DFT results

Crystal	Space group	System	Functional	Remark	Substitution energy E_sub [eV]
ilmenite cadmium metastannate	-	Al_Cd center, 1/8 substitution	PET-MAD-S 1.6 (machine-learned potential)	-	-3.18
Hf4Bi2SbP	P-3m1	As substituting for Sb, 1 in 4	DFT-r2SCAN	doubtful	-1.65
Cr2Ti	Fd-3m	Na_Ti center, 1/8 substitution	DFT (LDA)	doubtful: it includes the strain energy of another functional's geometry	4.85
Hg2CuBS4	I-4	Zn_Hg center (site 1 of 2), 1/8 substitution	DFT-HSE06	doubtful: it includes the strain energy of another functional's geometry	-1.49
stannite HgCu2GeS4	-	Mn_Cu center, 1/8 substitution	DFT-PBEsol	-	0.53
Rh6SrSb3As	P-6m2	Ru_Rh center (11-fold site), 1/18 substitution	MACE-MPA-0 (machine-learned potential)	-	0.78
ordered Cs0.5Rb1.5ZnSn	Pm	Li_Zn center, 1/8 substitution	DFT-HSE06	doubtful: it includes the strain energy of another functional's geometry	0.45
LuAlO3	Imma	Ge substituting for Al, 1 in 8	DFT-HSE06	doubtful: it includes the strain energy of another functional's geometry	7.71
ScSbSeTe2	-	Br_Se center in a sheet, 1/4 substitution	r2SCAN+rVV10	-	0.43
4Ha-tantalum diselenide	-	Sb_Se center (site 3 of 4), 1/24 substitution	vdW-DF3-opt2	doubtful: it includes the strain energy of another functional's geometry	2.09
copper aluminate	I4_1/amd	Cd_Cu center, 1/4 substitution	MACE-MPA-0 (machine-learned potential)	-	-1.07
WTi2Cr2C5	R-3m	vanadium substitutional on W, 1/4 substitution	PET-OMat-S (machine-learned potential)	-	-1.33